PBEsol predicts that a 2-atom Rh cluster on the clean Si0.5Ge0.5(100) surface with a p(2x2) buckled-dimer reconstruction (most stable isomer identified, with any surface reaction) (remark: the same calculation in r2SCAN+rVV10 missed its lab check; an atom lies within the surface; the lowest form lies wholly beneath the top layer; it reacts with the surface, and a lower structure may well be missing) has a per-atom dissociation energy of the supported cluster into isolated adatoms of 0.49 eV and a ΔE per atom relative to bulk metal of -0.22 eV. r2SCAN+rVV10 predicts that a 3-atom Pt cluster on monolayer MoTe2 (lowest form found, unreacted with the surface) (remark: this method missed its lab check) has a per-atom dissociation energy of the supported cluster into isolated adatoms of 0.25 eV, an adatom detachment energy (one atom, final state an isolated adatom) of 0.80 eV, a ΔE per atom relative to bulk metal of 2.24 eV and a cohesive energy per atom of the adsorbed cluster, including its bonding to the surface, vs. free atoms (positive = bound) of 3.87 eV. HSE06+D3(BJ)//r2SCAN+rVV10 gives a 2-atom Al cluster on α-cristobalite SiO2(101) with 2.4 OSiMe3 and 2.4 OH per nm² (lowest form found, unreacted with the surface) (remark: the same calculation in r2SCAN+rVV10 missed its lab check; may include a change of the surface itself; an atom lies within the surface; includes the cost of raising sunken adatoms to the surface) a per-atom dissociation energy of the supported cluster into isolated adatoms of 0.26 eV and an adatom detachment energy (one atom, final state an isolated adatom) of 0.52 eV. PBEsol gives a 3-atom manganese cluster adsorbed on θ-TaN(0001) whose next N sites are all filled by NH (lowest-energy structure found, unreacted with the surface) (remark: the same calculation in r2SCAN+rVV10 missed its lab check; rests on an intact structure that is metastable against reacting with the surface; an idealized termination) a per-atom dissociation energy of the supported cluster into isolated adatoms of 0.12 eV, an adatom detachment energy (one atom, final state an isolated adatom) of 0.43 eV and a cohesive energy per atom of the adsorbed cluster, including its bonding to the surface, vs. free atoms (positive = bound) of 3.11 eV. rev-vdW-DF2 gives a 2-atom Ir cluster on Si(100)-(2×1), with one H on each dimer atom (lowest form found, including any reaction with the surface) (remark: the same calculation in r2SCAN+rVV10 missed its lab check; an atom lies within the surface; the lowest form lies wholly beneath the top layer; it reacts with the surface, and a lower structure may well be missing) a per-atom dissociation energy of the supported cluster into isolated adatoms of 0.27 eV. rev-vdW-DF2 gives Al_5/1T-HfS2 (monolayer) (lowest-energy structure found, unreacted with the surface) (remark: the same calculation in r2SCAN+rVV10 missed its lab check) a per-atom dissociation energy of the supported cluster into isolated adatoms of -0.13 eV, an adatom detachment energy (one atom, final state an isolated adatom) of -0.36 eV, a ΔE per atom relative to bulk metal of 0.94 eV and a cohesive energy per atom of the adsorbed cluster, including its bonding to the surface, vs. free atoms (positive = bound) of 2.40 eV. r2SCAN+rVV10 predicts that Bi5 cluster on Ag(111) (lowest-energy structure found, unreacted with the surface) (remark: this method missed its lab check) has a per-atom dissociation energy of the supported cluster into isolated adatoms of 0.45 eV, an adatom detachment energy (one atom, final state an isolated adatom) of 0.41 eV, a cohesive energy per atom of the adsorbed cluster, including its bonding to the surface, vs. free atoms (positive = bound) of 2.88 eV and an energy cost of dividing into two surface-bound clusters with 3 and 2 atoms of 0.50 eV. rev-vdW-DF2 predicts that a 2-atom Ta cluster on hydroxylated monoclinic HfO2(-111), with 2.3 terminal OH and 2.3 bridging OH per nm² (lowest form found, including any reaction with the surface) (remark: the same calculation in r2SCAN+rVV10 missed its lab check; may include a change of the surface itself; it reacts with the surface, and a lower structure may well be missing) has a per-atom dissociation energy of the supported cluster into isolated adatoms of 1.17 eV.